Stillinger-Weber (force field) predicts that Cd4SSeTe2 (P3m1) (-1.5% biaxial strain in the (0001) plane) has a V/N of 29.3 Å³/atom.